extra oxygen atom in an interstitial position near the SiO2/SiC(1-100) boundary (4H polytype), in a-SiO2, 0.1 Å from interface 2, nearest neighbours 1 C + 2 Si (q = +2) and 2 Si (q = -2); TASK (remark: one site in one model; the same calculation in HSE06 missed its lab check); (+1/0) charge transition level above the VBM of 4H-SiC 0.83 eV